Computed values

| Formula | Case | Functional | Remark | Result |
|---|---|---|---|---|
| single gas-phase pair of neutral He and Ge atoms | ΔE = E_pair − ΣE_atom, lowest electronic state identified | scalar-relativistic PBE0 | not checked against measurements | interaction energy (0.7 Å apart) 54.39 eV; interaction energy (0.8 Å apart) 33.05 eV; interaction energy (0.9 Å apart) 20.30 eV; interaction energy (1 Å apart) 12.64 eV; interaction energy (1.1 Å apart) 8.007 eV; interaction energy (1.2 Å apart) 5.161 eV |
| gaseous BH3(NH3) | name: amminetrihydridoboron | ωB97M-V//ωB97X-D3(BJ) | not checked against measurements | vertical ionization energy 10.68 eV; adiabatic ionization energy 9.14 eV |
| amorphous SiO2 slab terminated by 4.1 F per nm² | tricarbonyl(trimethylenemethane)ruthenium adsorbed, at a gas pressure of 10 Pa, in a 1.45 nm² simulation cell | transition-state theory on optB88-vdW//r²SCAN+rVV10 | not checked against measurements; one patch of a glass that a learned potential made; the slab has a lower form | log10 of the equilibrium fractional coverage by the intact molecule, ignoring reactions (250 °C) -5.4 |
| interstitial hydrogen in amorphous InGaZnO4 | sample average, EF set to the CBM, μ = ½E(H2) | hybrid DFT (HSE06) | a learned potential made the glass; the activation energy is too high, to judge by measurements | lowest formation energy plus long-range migration barrier (charge +1) 0.33 eV |